Simulation summary

With r²SCAN+rVV10, we obtain for LaSn2Te4 (Cmcm) a Fermi-level DOS projected onto La 5d orbitals (per eV per La atom) of 0.27, a Fermi-level DOS projected onto La 4f orbitals (per eV per La atom) of 0.094, a Fermi-level DOS projected onto Sn 5s orbitals (per eV per Sn atom) of 0.32, a Fermi-level DOS projected onto Sn 5p orbitals (per eV per Sn atom) of 0.13, a Fermi-level DOS projected onto Te 5s orbitals (per eV per Te atom) of 0.012 and a Fermi-level DOS projected onto Te 5p orbitals (per eV per Te atom) of 0.47.
With r²SCAN, we obtain for Ba3Pd2Zn4 (C2/m) a bulk resistivity times mean free path along the axis where the product is largest of 34.6 ×10⁻¹⁶ Ω m².
Calculations on LaCoSb2 (P4/nmm) with r²SCAN yield an average Bader volume per La atom of 22.7 Å^3, an average Bader volume per Co atom of 14.7 Å^3 and an average Bader volume per Sb atom of 30.9 Å^3.
Calculations on V2Ni3B2 (Cmmm) with r²SCAN yield a Fermi-level DOS projected onto V 3d orbitals (per eV per V atom) of 1.19, a Fermi-level DOS projected onto Ni 3d orbitals (per eV per Ni atom) of 0.84 and a Fermi-level DOS projected onto B 2p orbitals (per eV per B atom) of 0.084.
With r²SCAN, we obtain for AgRuO3 (R-3c) an electron DOS effective mass of 13 m0, a NC (300 K) of 1.2e+21 per cm³, a gap to the next-higher conduction band in the same spin channel of 0.00 eV, a hole effective mass of 1.4 m0, a density-of-states mass md* for holes of 4.1 m0 and a valence band effective density of states Nv at room temperature of 2.1e+20 per cm³.
With r²SCAN+rVV10 shifted to the HSE06 gap, we obtain for K3TeCl (P21/m) a calculated excess of the optical onset over the energy gap of 0.27 eV, a lowest photon energy with direct absorption coefficient α_dir ≥ 10 μm⁻¹ of 3.56 eV, a direct optical absorption coefficient α at λ = 589 nm of 0.00 per μm and a η_max of an ideal 0.5 μm thick solar cell (direct transitions only) of 10.5 %.
Calculations on CdIn2F4 (I4/mmm) with r²SCAN + SOC yield a VB spin splitting of 0.00 meV, a linear spin-splitting coefficient for holes of 0.00 eV Å, a CB spin splitting of 0.00 meV and a spin-splitting coefficient α for conduction electrons of 0.00 eV Å.
With HSE06, we obtain for Rb4KHg3F12 (Im-3m) a calculated single-spin-channel band gap of 4.10 eV.